Computed values

HSE gives TaNb6Ru7 (C2/m, #12) a computed bandgap energy of 0.00 eV. DD-r2SCANH gives Na2CdBr2Cl2 (Cmmm, #65) a computed bandgap energy of 6.04 eV. r²SCAN gives the (101) surface of Co2Pt2Ni3 (I4/mmm) (7.8 Å film) a computed bandgap energy of 0.00 eV. HSE gives the (101) surface of TiTa4Mo5 (P4/mmm) (9.4 Å film) a computed bandgap energy of 0.00 eV.